Task: estimate the r2SCAN result for cubic AcPd [No. 221].
Answer: density 10.11 g/cm³, cohesive energy 4.53 eV/atom and states at Fermi level 0.713 per eV per atom